Relaxed structures from a DFT study of these cases:
- bulk wurtzite Ga0.67Sc0.33N; ordered alloy with zigzag chains of the rarer cation, stress-free
- bulk fcc Rh; stress-free
- a shorted capacitor of wurtzite Ga0.67Sc0.33N (0001) between Rh(111) electrodes; 8 cation planes thick, ordered alloy with zigzag chains of the rarer cation, fcc Rh strained to fit the film, abrupt single-domain model

They can include metastable forms, forms that only their symmetry keeps from distorting, and reference structures, such as a clean host or a free molecule. Many lattices were held, and may come from another functional. Learned potentials proposed many of the starting structures, and made any amorphous part.

A periodic stack of film and electrode (48 Ga, 72 N, 65 Rh and 24 Sc atoms), relaxed in r2SCAN+rVV10 with its third lattice vector free:
209
Lattice="0 9.9162 0 -8.5869 4.9581 0 1.0475 0.2734 31.7215" pbc="T T T"
Ga -0.043 3.295 0.005
Ga -2.966 8.198 0.004
Ga -5.731 13.106 0.002
N -5.744 6.681 1.934
N 0.039 6.705 1.923
N -2.841 11.583 1.944
N -5.69 13.041 1.946
N 0.019 3.189 1.953
N -2.876 8.142 1.955
N -5.863 9.87 2.002
N -0.127 9.881 2.035
N -2.999 4.916 2.123
Sc -6.679 4.893 2.508
Sc -0.95 4.946 2.532
Ga -0.994 1.639 2.567
Ga -3.859 3.21 2.581
Ga -3.898 6.605 2.58
Ga -6.737 8.207 2.589
Ga -1.017 8.215 2.563
Sc -3.843 9.874 2.586
Ga -6.726 11.542 2.584
N -1.08 1.71 4.518
N -3.945 3.145 4.526
N -3.96 6.679 4.525
N -6.807 8.13 4.532
N -1.088 8.125 4.513
N -6.806 11.616 4.527
N -6.649 4.91 4.631
N -0.924 4.922 4.651
N -3.806 9.873 4.688
Sc -2.98 4.916 5.083
Sc -0.106 9.874 5.113
Ga -0.059 3.232 5.166
Ga -5.789 6.6 5.168
Ga -0.057 6.609 5.166
Ga -2.919 8.184 5.174
Sc -5.848 9.873 5.165
Ga -2.91 11.559 5.178
Ga -5.779 13.142 5.165
N 0.007 3.16 7.114
N -5.723 6.665 7.115
N 0.01 6.672 7.111
N -2.851 8.114 7.118
N -2.849 11.625 7.12
N -5.717 13.074 7.111
N -3.015 4.913 7.209
N -0.144 9.872 7.231
N -5.87 9.87 7.269
Sc -6.689 4.91 7.716
Sc -0.972 4.916 7.69
Sc -3.82 9.87 7.715
Ga -1.017 1.639 7.762
Ga -3.88 3.233 7.75
Ga -3.884 6.592 7.752
Ga -6.75 8.183 7.769
Ga -1.016 8.19 7.76
Ga -6.747 11.56 7.767
N -1.085 1.704 9.706
N -3.948 3.161 9.697
N -3.952 6.658 9.696
N -6.814 8.114 9.712
N -1.086 8.119 9.704
N -6.812 11.624 9.709
N -6.662 4.909 9.835
N -0.938 4.912 9.809
N -3.794 9.869 9.835
Ga -0.065 3.231 10.345
Sc -2.978 4.909 10.305
Ga -0.063 6.593 10.343
Ga -2.925 8.176 10.342
Sc -5.841 9.869 10.303
Sc -0.118 9.869 10.315
Ga -2.921 11.559 10.348
Ga -5.783 6.595 10.35
Ga -5.78 13.142 10.35
N 0.004 3.161 12.29
N -5.713 6.658 12.293
N 0.009 6.653 12.286
N -2.854 8.098 12.285
N -2.853 11.627 12.291
N -5.708 13.064 12.294
N -3.011 4.902 12.423
N -5.864 9.862 12.431
N -0.147 9.865 12.437
Ga -1.023 1.646 12.94
Sc -6.678 4.9 12.885
Sc -0.969 4.909 12.906
Ga -3.882 6.586 12.949
Ga -6.747 8.172 12.932
Ga -1.023 8.166 12.932
Sc -3.807 9.861 12.874
Ga -6.744 11.551 12.934
Ga -3.88 3.219 12.958
N -1.095 1.719 14.884
N -3.948 3.149 14.911
N -3.953 6.653 14.895
N -6.821 8.095 14.877
N -1.095 8.087 14.87
N -6.813 11.622 14.882
N -6.645 4.887 14.997
N -0.947 4.912 15.02
N -3.759 9.863 14.989
Sc -5.822 9.857 15.414
Sc -0.126 9.855 15.414
Ga -0.065 3.23 15.535
Sc -2.988 4.906 15.514
Ga -5.794 6.577 15.531
Ga -0.056 6.592 15.54
Ga -2.913 8.171 15.539
Ga -2.916 11.544 15.548
Ga -5.785 13.129 15.549
N -0.01 3.18 17.477
N -5.759 6.624 17.478
N 0.017 6.669 17.481
N -2.854 8.08 17.485
N -0.195 9.847 17.49
N -5.844 9.853 17.492
N -2.853 11.61 17.523
N -5.725 13.056 17.523
N -3.043 4.9 17.64
Sc -6.778 4.877 18.105
Sc -0.976 4.944 18.131
Ga -6.737 8.207 18.101
Sc -3.822 9.829 18.116
Ga -0.988 1.613 18.154
Ga -3.888 3.212 18.21
Ga -3.928 6.579 18.182
Ga -1.012 8.19 18.231
Ga -6.721 11.489 18.158
Rh -3.387 4.822 20.366
Rh -0.103 1.379 20.532
Rh -1.418 6.74 20.52
Rh -4.077 7.485 20.549
Rh 0.543 8.601 20.529
Rh -2.068 9.371 20.54
Rh -7.369 10.89 20.544
Rh -2.749 12.014 20.471
Rh -5.417 12.801 20.468
Rh -0.74 4.004 20.58
Rh -6.05 5.604 20.577
Rh -6.722 8.234 20.583
Rh -4.769 10.127 20.606
Rh -2.336 3.668 22.637
Rh -4.93 4.427 22.62
Rh 0.341 2.88 22.729
Rh -7.582 5.176 22.678
Rh -0.352 5.538 22.685
Rh -2.97 6.31 22.654
Rh -5.592 7.108 22.713
Rh -0.99 8.219 22.704
Rh -3.627 9.007 22.699
Rh -6.308 9.757 22.736
Rh -1.649 10.92 22.671
Rh -4.288 11.685 22.658
Rh -6.934 12.418 22.673
Rh -1.252 2.537 24.819
Rh -3.87 3.288 24.824
Rh -1.9 5.183 24.828
Rh -4.506 5.937 24.827
Rh -7.161 6.705 24.834
Rh 0.097 7.077 24.823
Rh -2.544 7.846 24.837
Rh -0.575 9.77 24.808
Rh -3.209 10.552 24.836
Rh -5.834 11.298 24.843
Rh -6.492 13.947 24.812
Rh 0.741 4.424 24.861
Rh -5.176 8.632 24.856
Rh 0.577 8.554 26.941
Rh -0.211 1.366 26.95
Rh -0.83 4.017 27.048
Rh -3.429 4.846 27.044
Rh -6.029 5.623 26.954
Rh -1.403 6.672 27.043
Rh -4.073 7.493 27.013
Rh -6.789 8.231 26.978
Rh -2.078 9.324 26.974
Rh -4.752 10.146 26.992
Rh -7.384 10.877 27.031
Rh -2.803 12.05 27.022
Rh -5.386 12.867 26.975
Rh -7.612 15.105 28.911
Rh 0.179 2.746 29.15
Rh -5.711 7.169 29.13
Rh -0.812 8.207 29.148
Rh -3.589 9.014 29.105
Rh -6.308 9.694 29.114
Rh -1.712 10.797 29.133
Rh -4.371 11.715 29.112
Rh -6.847 12.478 29.132
Rh -2.43 3.646 29.173
Rh -5.045 4.639 29.209
Rh -0.283 5.477 29.228
Rh -2.943 6.427 29.178
N -5.782 8.404 30.92
N -5.735 11.909 30.919
N -2.715 10.139 31.032
N 0.009 2.051 31.117
N -0.103 8.394 31.113
N -2.841 3.42 31.173
N -2.929 6.928 31.174
N -5.542 5.124 31.267
N 0.117 5.238 31.31
Sc -4.765 10.145 31.579
Sc 0.959 10.149 31.591
Sc -1.923 5.197 31.691
Ga -4.749 6.844 31.709
Ga 0.978 6.897 31.704
Ga -1.827 11.823 31.715
